DFT results

Ba8Ag2In3 in Cmmm by DFT (r2SCAN) => states at the Fermi level 0.90 per eV per atom
Ti₂TaC₃ in Pnma, orthorhombic by DFT (r2SCAN) => states at the Fermi level 0.25 per eV per atom
Cr₂PaSe₆ in C2/m, monoclinic by r²SCAN+rVV10 => states at the Fermi level 0.33 per eV per atom
VWPt₁₄ in P4/mmm, tetragonal by DFT (r2SCAN) => states at the Fermi level 0.95 per eV per atom
LiLa2Rh4P3 in P-4m2 by DFT (r2SCAN) => states at the Fermi level 0.33 per eV per atom
Y₂ZrIr₄Ga₃ in P4̄m2, tetragonal by DFT (r2SCAN) => states at the Fermi level 0.44 per eV per atom
U₂NpZrN₄ in P2/m, monoclinic by DFT (r2SCAN) => states at the Fermi level 0.57 per eV per atom
Zr₂V₃Ni in P6₃/mmc, hexagonal by DFT (r2SCAN) => states at the Fermi level 0.78 per eV per atom